Relaxed structures from a DFT study of a Si vacancy near the interface of Si3N4 on Si(111)

They can include metastable forms and reference structures, such as a clean host or a free molecule. Learned potentials proposed many of the starting structures, and made any amorphous part.

A periodic cell (H50N166Si343, charge +2), relaxed in HSE06:
559
Lattice="11.5491 13.3358 0 -11.5491 13.3358 0 -0.9832 0.6514 26.3475" pbc="T T T"
Si -4.126 19.83 0.437
Si 1.61 3.385 0.5
Si -4.113 6.506 0.464
Si -0.402 6.685 0.474
Si 1.605 16.731 0.479
Si -0.419 20.015 0.462
Si 3.61 6.923 0.563
Si 3.606 20.264 0.577
Si -5.859 10.212 0.714
Si 1.782 10.185 0.655
Si 5.687 10.202 0.711
Si 11.222 13.649 0.739
Si -0.328 13.653 0.71
Si -6.271 16.935 0.682
Si 5.284 16.939 0.71
Si 1.777 23.515 0.658
Si -8.057 13.522 0.757
Si 3.487 13.53 0.769
Si -2.226 10.239 0.926
Si -2.23 23.572 0.93
Si -2.198 3.386 1
Si -2.202 16.715 0.976
Si -4.068 13.526 1.136
Si 1.646 5.685 1.19
Si 7.488 13.522 1.157
Si 1.636 19.028 1.185
Si -0.229 9.002 1.261
Si -0.235 22.332 1.26
Si 7.477 8.847 1.386
Si -4.071 8.856 1.39
Si -7.863 9.113 1.466
Si 3.686 9.102 1.451
Si -9.97 12.398 1.495
Si 1.572 12.402 1.484
Si 5.465 12.405 1.542
Si -6.107 19.092 1.52
Si 5.446 19.103 1.533
Si -2.215 5.665 1.601
Si -6.084 12.409 1.554
Si -8.057 15.719 1.562
Si 3.484 15.729 1.562
Si -4.286 15.818 1.599
Si 7.269 15.817 1.615
Si -2.233 18.992 1.586
Si -0.219 2.412 1.727
Si -0.221 15.751 1.703
Si -2.119 12.432 1.786
Si 9.433 12.423 1.808
Si 1.675 5.695 3.678
Si -0.221 9.024 3.715
Si 1.67 19.043 3.672
Si -0.221 22.361 3.721
Si -4.099 8.995 3.793
Si 7.453 8.988 3.79
Si -7.909 9.086 3.839
Si 3.64 9.063 3.812
Si -2.187 5.719 3.942
Si -9.91 12.409 3.874
Si -6.063 12.426 3.9
Si 1.634 12.408 3.858
Si 5.489 12.419 3.884
Si -7.986 15.732 3.913
Si 3.56 15.739 3.91
Si -4.163 15.766 3.946
Si -6.036 19.087 3.89
Si -2.21 19.05 3.938
Si 5.517 19.098 3.899
Si -0.235 2.389 4.04
Si -0.241 15.731 4.017
Si 7.397 15.768 3.954
Si -2.12 12.406 4.07
Si 9.432 12.401 4.09
Si 1.698 7.915 4.532
Si 1.7 21.261 4.544
Si 3.574 4.624 4.643
Si -2.147 7.962 4.614
Si -4.121 11.263 4.601
Si 3.577 11.283 4.606
Si 7.428 11.257 4.599
Si 3.57 17.97 4.635
Si -2.146 21.293 4.619
Si -0.22 4.634 4.673
Si -6.021 7.973 4.685
Si 5.529 7.963 4.671
Si -0.213 11.223 4.678
Si -7.971 11.31 4.663
Si -6.062 14.638 4.726
Si 1.676 14.606 4.739
Si 5.492 14.636 4.706
Si -2.213 14.655 4.744
Si -4.145 17.962 4.748
Si -0.232 17.979 4.651
Si 7.428 17.973 4.728
Si -0.208 24.558 4.697
Si -9.865 14.602 4.761
Si 9.342 14.65 4.763
Si 1.696 7.925 6.924
Si 1.703 21.275 6.942
Si -0.243 4.617 7.048
Si -6.031 7.979 7.039
Si -2.173 7.958 6.976
Si 5.522 7.97 7.024
Si -7.952 11.345 7.029
Si -4.13 11.298 6.979
Si -0.229 11.286 7.019
Si 3.597 11.29 6.951
Si 7.419 11.292 6.975
Si -7.957 17.944 7.04
Si -0.253 17.965 7.021
Si 3.593 17.954 7.024
Si -2.163 21.291 6.985
Si -0.226 24.627 7.043
Si -4.094 4.63 7.076
Si -9.86 14.627 7.114
Si -6.037 14.646 7.087
Si -2.204 14.638 7.096
Si 1.686 14.624 7.085
Si 5.52 14.639 7.058
Si 9.351 14.632 7.115
Si -4.135 17.95 7.111
Si -0.237 6.847 7.743
Si -2.189 10.191 7.708
Si 1.697 10.159 7.711
Si -2.19 23.527 7.72
Si 1.703 23.513 7.744
Si 3.61 6.826 7.792
Si -4.108 6.861 7.797
Si -6.043 10.214 7.813
Si 5.506 10.2 7.796
Si -0.253 13.529 7.835
Si 3.619 13.485 7.796
Si -4.106 20.192 7.79
Si -0.224 20.186 7.762
Si 3.61 20.164 7.808
Si -2.172 3.508 7.896
Si 1.675 3.518 7.885
Si -11.796 13.534 7.874
Si -4.134 13.51 7.873
Si 7.416 13.503 7.87
Si -7.93 13.556 7.923
Si -2.185 16.852 7.871
Si 1.659 16.863 7.851
Si 5.538 16.862 7.865
Si -6.056 16.839 7.954
Si -2.194 10.196 10.031
Si 1.698 10.195 10.034
Si -2.184 23.541 10.045
Si -4.134 6.848 10.145
Si -0.256 6.855 10.082
Si 3.646 13.479 10.13
Si -4.11 20.195 10.134
Si -0.217 20.178 10.11
Si 1.706 23.547 10.07
Si 3.628 6.806 10.158
Si -6.049 10.213 10.177
Si 5.507 10.205 10.16
Si -0.237 13.566 10.206
Si -2.192 16.833 10.246
Si 1.657 16.87 10.229
Si 3.633 20.136 10.178
Si -2.185 3.488 10.284
Si 1.659 3.542 10.276
Si -4.129 13.512 10.27
Si 7.415 13.5 10.265
Si -11.778 13.582 10.255
Si -7.918 13.602 10.31
Si 5.579 16.861 10.252
Si -6.033 16.834 10.39
Si -0.245 9.102 10.711
Si -0.237 22.44 10.724
Si -7.979 9.041 10.848
Si 3.57 9.041 10.829
Si -4.095 9.087 10.844
Si 3.623 15.709 10.837
Si -4.09 22.423 10.844
Si -2.192 5.758 10.875
Si -9.827 12.43 10.931
Si -2.158 12.383 10.868
Si 1.71 12.408 10.871
Si 9.393 12.393 10.898
Si -2.176 19.096 10.867
Si 1.657 5.798 10.956
Si 1.691 19.105 11.017
Si -6.055 12.398 11.121
Si 5.49 12.377 11.114
Si -0.267 15.79 11.118
Si -5.98 19.088 11.078
Si 5.556 19.074 11.113
Si -0.242 2.47 11.189
Si -4.081 15.703 11.191
Si 7.458 15.698 11.176
Si -8.016 15.818 11.27
Si -0.262 9.065 12.999
Si -0.23 22.501 13.009
Si 3.486 9.052 13.143
Si 3.636 15.703 13.134
N -8.215 15.981 13.095
Si -2.201 5.811 13.194
Si -4.147 9.077 13.162
Si -2.132 12.322 13.184
Si 9.409 12.369 13.219
Si 1.697 12.455 13.207
Si -2.164 19.185 13.184
Si -4.149 22.398 13.162
Si 3.486 22.388 13.16
Si 1.748 5.805 13.322
Si -9.752 12.593 13.274
Si 1.78 19.154 13.406
Si -5.973 18.991 13.499
Si -6.128 12.28 13.55
Si 5.428 12.329 13.55
Si 7.518 15.659 13.648
Si -0.268 15.912 13.556
Si 5.605 19.078 13.558
Si -0.155 2.593 13.664
Si -3.99 15.69 13.668
Si -7.973 17.648 13.804
Si -2.168 8.051 13.882
Si -0.157 11.239 13.886
Si -2.144 21.436 13.879
Si -0.128 24.699 13.908
Si -6.108 8.094 14.014
Si 5.416 8.056 14.004
Si -4.043 11.244 14.027
Si 7.47 11.242 14.025
Si 1.703 14.701 14.035
Si -9.494 14.958 13.987
Si 1.557 8.059 14.078
Si 3.656 17.828 14.098
Si 1.534 21.414 14.085
Si -0.259 5.049 14.215
Si -8.145 11.12 14.205
Si 3.417 11.127 14.171
Si -0.247 18.379 14.217
Si -1.947 14.352 14.297
Si 9.609 14.414 14.334
Si 5.355 14.558 14.348
Si -3.898 18.031 14.325
Si -3.904 4.662 14.353
Si -5.871 14.418 14.494
H 7.646 11.048 15.495
H -3.877 11.064 15.5
N -8.271 17.233 15.547
H 2.27 4.069 15.63
N -1.852 8.219 15.597
N -6.159 8.694 15.636
N 5.403 8.701 15.609
N 0.177 11.205 15.623
N -1.861 21.568 15.601
N 0.163 24.569 15.636
N 1.987 14.786 15.741
N 3.551 17.222 15.697
N -0.517 5.867 15.838
N 1.06 8.417 15.798
N -8.541 10.454 15.83
N 3.021 10.451 15.806
H 7.12 15.479 15.81
N -0.56 19.202 15.83
N 1.039 21.769 15.805
N -1.675 13.54 15.864
N 9.875 13.588 15.882
N -3.434 4.802 16.043
H -2.172 9.1 15.982
N -6.776 14.527 16.009
N -3.493 18.187 16.029
H -2.16 22.46 15.982
N 4.812 14.576 16.07
Si -8.289 15.387 16.117
H -5.418 8.336 16.232
H 6.2 8.424 16.175
Si -0.41 7.618 16.32
Si 1.359 10.095 16.323
Si 3.374 15.584 16.313
Si -0.421 20.953 16.323
Si 1.327 23.445 16.33
H 1.574 14.109 16.383
H -3.55 15.316 16.488
Si -7.243 9.562 16.643
Si 4.325 9.579 16.619
N -4.515 15.601 16.599
H -0.394 16.463 16.582
Si -1.857 18.355 16.644
Si -1.82 5.008 16.661
Si -0.536 12.363 16.673
Si -0.545 25.752 16.683
H -0.269 3.216 16.762
N 7.183 15.582 16.821
N -1.347 16.706 16.824
N -1.256 3.39 16.882
N -4.491 13.011 17.232
Si -2.741 13.265 17.202
Si 8.788 13.358 17.217
Si -4.494 17.266 17.168
Si -7.646 17.634 17.221
N 7.065 13.009 17.276
Si 7.122 17.275 17.272
Si 4.048 17.734 17.288
N -6.042 17.789 17.304
Si -5.594 14.485 17.357
Si 5.968 14.487 17.388
H 3.218 7.652 17.468
H -3.341 7.893 17.538
N 5.653 17.957 17.505
H 3.241 20.954 17.53
H -3.35 21.206 17.532
H 1.92 5.543 17.624
H -8.039 12.35 17.565
H 3.535 12.421 17.583
N -6.324 10.567 17.685
N 5.241 10.563 17.678
N -1.838 11.864 17.681
N 0.675 13.044 17.738
N -10.83 13.076 17.695
N -8.413 16.075 17.71
H 2.017 18.762 17.68
N -1.843 25.249 17.685
N 3.667 8.508 17.768
N 3.665 21.836 17.806
N 3.287 16.212 17.893
N 2.853 5.427 17.998
N -0.693 8.159 18.043
N 1.005 10.398 18.02
Si -4.935 11.499 18.034
Si 6.632 11.503 18.044
N 2.955 18.867 18.046
N 0.98 23.745 18.023
H -11.096 13.96 18.113
N -0.699 21.478 18.054
N -1.958 5.818 18.171
H 0.343 13.888 18.194
N -1.989 19.134 18.17
Si -1.904 2.712 18.314
Si -1.928 16.052 18.287
Si -2.261 7.442 18.407
N -2.224 14.377 18.394
Si -2.267 20.768 18.405
N -3.695 10.362 18.53
N 7.868 10.356 18.527
N -8.321 12.139 18.514
N 3.238 12.143 18.511
N 9.392 14.376 18.453
N -3.443 16.926 18.571
N -3.367 3.619 18.655
Si -9.99 11.939 18.706
Si 1.578 11.922 18.72
N -6.468 14.761 18.942
H -1.478 18.7 18.93
H -1.546 5.353 18.971
Si 0.098 9.337 19.04
N 5.145 14.76 19.02
Si 0.092 22.671 19.046
H 0.136 16.816 19.148
Si -2.291 24.546 19.147
H 0.135 3.533 19.206
Si 4.47 11.143 19.18
Si -7.087 11.152 19.194
Si -2.299 11.194 19.159
Si -7.106 8.376 19.315
Si 4.437 8.37 19.28
Si -7.878 15.839 19.346
N -5.414 8.105 19.374
N -0.638 16.229 19.425
N -5.421 21.446 19.352
N -0.599 2.888 19.46
N -5.656 12.085 19.46
N 5.899 12.056 19.486
H -4.267 14.387 19.488
H 7.333 14.404 19.548
Si 3.784 15.895 19.458
Si 3.032 5.552 19.709
Si -4.203 9.246 19.675
Si -4.201 22.583 19.67
Si 3.087 18.911 19.757
Si -2.905 13.998 19.922
H -9.949 14.933 19.916
H 1.707 14.949 19.938
N -3.067 7.781 19.998
N -1.197 10.144 20.012
Si 8.69 13.994 19.957
N -3.08 21.1 19.99
N -1.201 23.477 20.011
N 3.682 7.096 20.084
Si -5.992 13.596 20.137
Si -3.793 17.508 20.123
Si -3.754 4.171 20.192
Si 5.591 13.573 20.175
N -7.52 17.455 20.151
N -4.993 18.741 20.206
N 3.715 20.458 20.165
N -4.932 5.412 20.309
N 1.19 8.991 20.349
N -7.409 9.811 20.275
N 4.127 9.794 20.254
N -2.961 12.328 20.306
N 8.597 12.317 20.319
N 4.075 17.496 20.281
N -10.053 11.961 20.437
N 1.519 11.954 20.448
N -9.16 15.31 20.433
Si -4.731 20.335 20.447
N 1.195 22.334 20.351
N 1.515 6.09 20.526
Si -4.714 7.012 20.484
N 2.467 15.32 20.499
N 1.531 19.443 20.535
Si 2.203 7.671 20.818
H -2.467 7.891 20.821
Si 2.207 21.021 20.84
H -2.485 21.205 20.818
N -2.258 4.518 20.945
N -2.307 17.859 20.898
Si -1.18 3.141 21.037
Si -1.206 16.497 21.006
N -2.425 15.159 21.112
N -4.348 9.933 21.209
N 7.206 9.919 21.209
N -7.193 12.943 21.225
N 9.166 15.142 21.168
N -4.809 16.574 21.179
N 6.774 16.567 21.241
Si -6.084 17.731 21.156
Si 5.514 17.747 21.238
N 4.381 12.938 21.267
Si 1.37 10.473 21.374
Si 1.355 23.817 21.371
N -5.014 14.011 21.528
Si -8.795 12.508 21.601
Si 2.781 12.496 21.628
N 6.575 13.979 21.573
Si -3.805 11.535 21.71
Si 7.741 11.532 21.712
N 0.355 3.896 21.8
Si -1.328 10.087 21.791
N 0.305 17.256 21.759
Si -1.338 23.423 21.788
Si 0.667 5.562 21.912
Si -3.973 15.309 21.947
Si 0.65 18.91 21.893
Si -7.787 9.649 22.042
Si 3.775 9.629 22.023
Si 7.609 15.289 21.983
N -5.026 20.668 22.118
N -5.016 7.357 22.154
Si -9.51 15.317 22.178
Si 2.099 15.289 22.21
N -8.813 10.94 22.33
N 2.75 10.916 22.335
N 2.739 8.237 22.358
N 2.719 21.599 22.387
Si -2.119 5.036 22.534
N -0.832 6.194 22.535
Si -4.95 8.981 22.547
N 0.156 10.427 22.518
Si -6.075 13.14 22.536
Si -2.141 18.369 22.493
N -0.86 19.534 22.511
Si -4.94 22.291 22.535
N 0.147 23.757 22.521
N -2.422 11.159 22.591
Si 5.496 13.127 22.577
N -2.43 24.489 22.601
N -9.136 13.697 22.721
N -1.934 8.69 22.76
N 2.437 13.67 22.771
N -6.39 18.308 22.81
N -1.946 22.022 22.753
N 5.2 18.32 22.883
N -5.018 11.906 22.98
N 6.531 11.873 23.001
H 2.618 5.492 23.093
N 5.085 9.53 23.052
N -6.47 9.566 23.065
H 2.581 18.804 23.112
N -10.964 15.247 23.193
N 0.616 15.267 23.173
N -8.242 16.04 23.213
N -3.484 5.516 23.332
N 1.697 5.884 23.276
N 3.347 16.025 23.254
N -1.617 16.918 23.343
N -3.509 18.826 23.303
N 1.666 19.216 23.278
N -1.6 3.6 23.393
Si -5.083 6.113 23.402
Si -5.109 19.425 23.362
Si 0.097 3.518 23.503
Si 0.088 16.862 23.465
N -3.759 15.239 23.64
Si -1.06 7.47 23.661
N 7.81 15.237 23.678
Si -1.08 20.8 23.651
Si 1.979 7.54 23.769
Si -2.64 9.92 23.788
Si 1.959 20.871 23.781
Si -2.648 23.245 23.789
N -6.605 13.911 23.972
N 4.97 13.899 24.017
Si -8.27 14.422 23.993
Si 3.307 14.41 24.035
Si -7.175 17.188 23.971
Si 4.404 17.186 24.014
N 0.433 8.204 24.129
N -4.262 9.551 24.071
Si 5.945 10.635 24.063
Si -5.6 10.673 24.063
N 0.41 21.53 24.134
N -4.264 22.848 24.071
Si 0.194 9.939 24.18
Si 0.18 23.267 24.181
Si -5.212 14.86 24.537
Si -2.423 2.665 24.593
Si 6.36 14.857 24.572
Si -2.435 15.996 24.56
N -5.969 16.318 24.843
N -1.376 10.16 24.905
Si -10.967 15.039 24.901
Si 0.589 15.059 24.885
N 5.602 16.312 24.893
N -1.387 23.487 24.91
Si -3.186 5.704 25.015
H 3.903 7.974 24.966
H -9.53 11.173 24.968
H 2.031 11.178 24.97
Si -3.21 19.027 24.986
H 3.881 21.32 24.97
N -1.857 6.874 25.14
N 0.61 16.837 25.142
N -4.834 19.769 25.13
N -1.883 20.198 25.126
N 0.63 3.483 25.168
N -4.805 6.455 25.164
N 2.963 7.652 25.168
H 4.954 12.235 25.209
H -6.609 12.264 25.216
H -5.295 16.991 25.201
H 6.284 16.984 25.239
N 2.948 20.983 25.179
N 1.132 10.825 25.269
H -1.413 11.082 25.318
N -1.201 14.808 25.328
H -8.183 18.903 25.305
H 3.392 18.913 25.324
N 1.124 24.149 25.272
H -1.427 24.415 25.311
N -1.197 1.469 25.36
N 5.064 11.234 25.372
N -6.476 11.266 25.379
N -9.385 14.325 25.365
N 2.16 14.342 25.38
N -7.673 18.031 25.368
N 3.885 18.032 25.398
N -2.994 4.037 25.599
H -3.904 13.328 25.591
H 7.672 13.324 25.62
N -3.006 17.363 25.572
H -3.398 11.272 25.834
H 8.146 11.275 25.839
N -4.503 14.102 25.845
N 7.077 14.1 25.875
